Simulation summary

formula	space group	system	functional	remark	result
reaction H2* → 2 H* on Ru(0001) precovered with 2.5 chd per nm²	-	1.59 nm² cell, chd: 1,3-cyclohexadiene	rev-vdW-DF2	this method missed its lab check on clean surfaces' barriers	transition-state energy relative to the separately adsorbed products 0.74 eV; E_TS − E(gas-phase reactant) -0.27 eV
Cu (copper)	#225	brittle cleavage along a (111) sheet of Nb solutes occupying Cu lattice sites, niobium sheet concentration 4.52/nm², equivalent to 1 in every 4 primitive planar cells, neutral supercell, split at an interlayer distance of 2.06 Å	r2SCAN	-	rigid decohesion energy at an opening of 2.2 Å 2.855 J/m2; rigid separation energy in the large-separation limit 3.121 J/m2
amorphous SiO2 with 4.1 OH per nm²	-	reaction C6H15OSi* + H* → C6H16OSi at a full inhibitor layer of butyl(dimethylamino)dimethylsilane (bound by SiMe2(nBu)(NMe2) + H* → SiC6H15* + C2H7N; 2.1 per nm²), 1.45 nm² cell	transition-state theory on r²SCAN+rVV10	this method missed its lab check on layers' densities and losses; a higher saddle may lie on the way; an unconfirmed saddle; one patch of a glass that a learned potential made; the saddle covers only part of the step; the slab has a lower form; with estimated vibrations	Arrhenius activation energy of the forward reaction at 250 °C 2.08 eV; log10(A/s⁻¹) for the forward reaction at 250 °C 13.5; common logarithm of the forward-reaction rate coefficient in s⁻¹ at 250 °C -6.6; lg(k_rev/s⁻¹), T = 250 °C 11.0
HfO2 (hafnia)	#29	nearest-neighbor V_O–V_O pair, charge +1, spin 1/2, on the O site with 3 Hf at a mean 2.10 Å and the O site with 4 Hf at a mean 2.18 Å, about C1 symmetry, nucleus: Hf with 6 O at 2.03 to 2.20 Å, 5.12 Å from the atom with the most spin	PBEsol on HSE06 geometries	hardly checked against measurements for such a metal; the electron may be partly the host's own; the orbital term is left out, and may be large; the isotropic part lacks core polarization	isotropic component of the ¹⁷⁷Hf hyperfine tensor 14.7 MHz; axial hyperfine constant b of hafnium-177 with A∥ = a + 2b 1.21 MHz
Cr3Si-type Mo3Al	-	-	r²SCAN+rVV10//rev-vdW-DF2	not checked against measurements	Gibbs energy of formation, harmonic approximation, 200 °C -0.237 eV/atom; Gibbs energy of formation, harmonic approximation, 300 °C -0.233 eV/atom; Gibbs energy of formation, harmonic approximation, 400 °C -0.230 eV/atom
Ga-Zn-O in the amorphous phase (Ga:Zn at. ratio 1:1)	-	Zn atom (bonded to 5 O; to 4 O without the defect; 2.49 Å from the defect) at interstitial H (charge +1; as a hydroxyl; nearest metals Ga at 2.2 Å, Zn at 2.4 Å, Zn at 2.5 Å, Zn at 2.6 Å and Ga at 2.7 Å)	r2SCAN	not checked against measurements; a learned potential made the glass; without the cell's charged background, about 0.2 eV higher per unit of positive charge; with the core hole its sign may differ	initial-state Zn 1s core-level shift (CLS) from the mean Zn binding energy in the defect-free film 0.30 eV; initial-state contribution to the Zn 1s binding energy shift, referenced to the same atom with no defect present 0.32 eV
non-crystalline In–Ga–Zn oxide with [In]:[Ga]:[Zn] = 2:2:1	-	In atom (bonded to 5 O at 2.03 to 2.29 Å), pristine structure from quench run 5	r2SCAN	such values missed their lab check, which had only other elements; a learned potential made the glass	indium-115 quadrupolar coupling C_Q -267 MHz; electric field gradient asymmetry parameter 0.88
reconstructed, F-bearing fluorinated monoclinic ZrO2(-111) after substitution of F for O (3.0 O sites per nm², 2 F per site)	-	1.33 nm² surface cell	HSE06//r²SCAN+rVV10	a rebuilt layer, which a real surface needn't reach	vacuum-level shift ΔE_vac from the unmodified surface, with the slab-interior potential as reference -0.25 eV